r²SCAN run on Sc5Pd6Ag [Immm] finished: Sc 3d orbital occupancy per atom = 1.7, Sc 3d-band center vs. EF (occupied states) = -2.53 eV, Pd 4d orbital occupancy per atom = 9.3, Pd 4d-band center vs. EF (occupied states) = -3.58 eV, Ag 4d orbital occupancy per atom = 9.8, Ag 4d-band center vs. EF (occupied states) = -4.88 eV
r²SCAN run on Ca2ScSbO6 [P21/c] finished: O 2p orbital occupancy per atom = 5.2, occupied O 2p band center relative to the valence band maximum = -1.60 eV
r²SCAN run on NbNi4Al5 [P4/mmm] finished: Nb 4d orbital occupancy per atom = 4.4, Nb 4d-band center vs. EF (occupied states) = -2.30 eV, Ni 3d orbital occupancy per atom = 9.0, Ni 3d-band center vs. EF (occupied states) = -2.41 eV, Al 3p orbital occupancy per atom = 2.3, Al 3p-band center vs. EF (occupied states) = -4.36 eV
r2SCAN+U run on Ba4InPu3O12 [P-1] finished: Pu 6d orbital occupancy per atom = 1.5, occupied Pu 6d band center relative to the valence band maximum = -3.59 eV, Pu 5f orbital occupancy per atom = 4.8, occupied Pu 5f band center relative to the valence band maximum = -1.53 eV, O 2p orbital occupancy per atom = 4.9, occupied O 2p band center relative to the valence band maximum = -2.68 eV
r²SCAN run on ScMgPd [Cmcm] finished: Sc 3d orbital occupancy per atom = 1.8, Sc 3d-band center vs. EF (occupied states) = -1.78 eV, Pd 4d orbital occupancy per atom = 9.4, Pd 4d-band center vs. EF (occupied states) = -3.51 eV
r²SCAN run on TiPtCu [I4mm] finished: Ti 3d orbital occupancy per atom = 2.9, Ti 3d-band center vs. EF (occupied states) = -2.62 eV, Pt 5d orbital occupancy per atom = 9.0, Pt 5d-band center vs. EF (occupied states) = -4.01 eV, Cu 3d orbital occupancy per atom = 9.7, Cu 3d-band center vs. EF (occupied states) = -3.31 eV
r²SCAN run on La4AuGa [P21/m] finished: Ga 4s orbital occupancy per atom = 1.2, Ga 4s-band center vs. EF (occupied states) = -5.82 eV, Ga 4p orbital occupancy per atom = 2.1, Ga 4p-band center vs. EF (occupied states) = -1.31 eV
r2SCAN+rVV10 run on Ba4PoSe3 [Pmmm] finished: Ba 5p orbital occupancy per atom = 6.0, occupied Ba 5p band center relative to the valence band maximum = -12.45 eV, Po 6p orbital occupancy per atom = 5.4, occupied Po 6p band center relative to the valence band maximum = -0.88 eV, Se 4p orbital occupancy per atom = 5.5, occupied Se 4p band center relative to the valence band maximum = -1.20 eV
r2SCAN+U run on SrMnF6 [P-31c] finished: Mn 3d orbital occupancy per atom = 4.6, occupied Mn 3d band center relative to the valence band maximum = -3.17 eV, F 2p orbital occupancy per atom = 5.6, occupied F 2p band center relative to the valence band maximum = -1.66 eV
r²SCAN run on Pd12CuB4 [Im-3] finished: Pd 4d orbital occupancy per atom = 9.2, Pd 4d-band center vs. EF (occupied states) = -2.99 eV, Cu 3d orbital occupancy per atom = 9.8, Cu 3d-band center vs. EF (occupied states) = -1.87 eV, B 2p orbital occupancy per atom = 2.3, B 2p-band center vs. EF (occupied states) = -4.75 eV
r²SCAN run on ScCoIrSi2 [I-4m2] finished: Si 3p orbital occupancy per atom = 3.0, Si 3p-band center vs. EF (occupied states) = -4.38 eV
r²SCAN run on La3MgNi3 [Cmcm] finished: La 5d orbital occupancy per atom = 2.5, La 5d-band center vs. EF (occupied states) = -1.89 eV, La 4f orbital occupancy per atom = 0.2, La 4f-band center vs. EF (occupied states) = -1.50 eV, Ni 3d orbital occupancy per atom = 8.9, Ni 3d-band center vs. EF (occupied states) = -1.80 eV
r2SCAN+rVV10 run on Ca3SbTe [Cmce] finished: Sb 5s orbital occupancy per atom = 1.8, occupied Sb 5s band center relative to the valence band maximum = -9.27 eV, Sb 5p orbital occupancy per atom = 4.9, occupied Sb 5p band center relative to the valence band maximum = -2.29 eV, Te 5s orbital occupancy per atom = 1.9, occupied Te 5s band center relative to the valence band maximum = -12.20 eV
r2SCAN+U run on Gd4Mo4O11 [Pbam] finished: O 2p orbital occupancy per atom = 4.9, occupied O 2p band center relative to the valence band maximum = -3.64 eV
r²SCAN run on Mn4FeGe3 [P-31m] finished: Mn 3d orbital occupancy per atom = 5.8, Mn 3d-band center vs. EF (occupied states) = -2.79 eV, Fe 3d orbital occupancy per atom = 6.9, Fe 3d-band center vs. EF (occupied states) = -2.52 eV, Ge 4s orbital occupancy per atom = 1.5, Ge 4s-band center vs. EF (occupied states) = -9.80 eV
r²SCAN run on RhPTe [P213] finished: Rh 4d orbital occupancy per atom = 8.2, occupied Rh 4d band center relative to the valence band maximum = -2.88 eV, P 3p orbital occupancy per atom = 3.5, occupied P 3p band center relative to the valence band maximum = -3.52 eV, Te 5s orbital occupancy per atom = 1.8, occupied Te 5s band center relative to the valence band maximum = -11.87 eV
r2SCAN+rVV10 run on C2H7BaO8P [P21/c] finished: Ba 5p orbital occupancy per atom = 6.0, occupied Ba 5p band center relative to the valence band maximum = -9.95 eV, H 1s orbital occupancy per atom = 0.4, occupied H 1s band center relative to the valence band maximum = -6.49 eV, C 2p orbital occupancy per atom = 2.2, occupied C 2p band center relative to the valence band maximum = -5.13 eV
r2SCAN+rVV10 run on Ti3Te4Se2 [P3m1] finished: Ti 3d orbital occupancy per atom = 2.8, Ti 3d-band center vs. EF (occupied states) = -2.63 eV, Te 5s orbital occupancy per atom = 1.8, Te 5s-band center vs. EF (occupied states) = -11.23 eV, Te 5p orbital occupancy per atom = 4.3, Te 5p-band center vs. EF (occupied states) = -2.81 eV
r²SCAN run on Nb4Fe2C [Fd-3m] finished: Nb 4d orbital occupancy per atom = 4.2, Nb 4d-band center vs. EF (occupied states) = -2.36 eV, Fe 3d orbital occupancy per atom = 6.6, Fe 3d-band center vs. EF (occupied states) = -2.62 eV, C 2p orbital occupancy per atom = 3.2, C 2p-band center vs. EF (occupied states) = -4.01 eV
r2SCAN+rVV10 run on alpha-CdIn2Se4 finished: Cd 4d orbital occupancy per atom = 10, occupied Cd 4d band center relative to the valence band maximum = -7.71 eV, In 5s orbital occupancy per atom = 1.0, occupied In 5s band center relative to the valence band maximum = -5.68 eV, In 5p orbital occupancy per atom = 1.6, Se 4p orbital occupancy per atom = 4.7
r²SCAN run on Na3Sc2USe6 [C2/m] finished: Sc 3d orbital occupancy per atom = 1.6, U 6d orbital occupancy per atom = 2.1, U 5f orbital occupancy per atom = 3.2, occupied U 5f band center relative to the valence band maximum = -0.29 eV, Se 4p orbital occupancy per atom = 4.9, occupied Se 4p band center relative to the valence band maximum = -3.55 eV
r²SCAN run on FeTc3O12 [R3c] finished: Fe 3d orbital occupancy per atom = 5.7, occupied Fe 3d band center relative to the valence band maximum = -3.84 eV, Tc 4d orbital occupancy per atom = 4.2, occupied Tc 4d band center relative to the valence band maximum = -4.50 eV, O 2p orbital occupancy per atom = 4.6, occupied O 2p band center relative to the valence band maximum = -2.25 eV
r2SCAN+rVV10 run on Ag3RuI2Cl6 [C2/m] finished: Ag 4d orbital occupancy per atom = 9.8, Ag 4d-band center vs. EF (occupied states) = -3.00 eV, Ru 4d orbital occupancy per atom = 6.3, Ru 4d-band center vs. EF (occupied states) = -3.51 eV, I 5p orbital occupancy per atom = 5.3, I 5p-band center vs. EF (occupied states) = -2.14 eV
r²SCAN run on Rh5Sb [Cmmm] finished: Rh 4d orbital occupancy per atom = 8.3, Rh 4d-band center vs. EF (occupied states) = -2.79 eV, Sb 5s orbital occupancy per atom = 1.5, Sb 5s-band center vs. EF (occupied states) = -10.93 eV, Sb 5p orbital occupancy per atom = 3.1, Sb 5p-band center vs. EF (occupied states) = -5.25 eV